Computed values

Within DFT (r2SCAN), LuBiS₃ in R3c is found to have a volume of 25.6 Å³ per atom.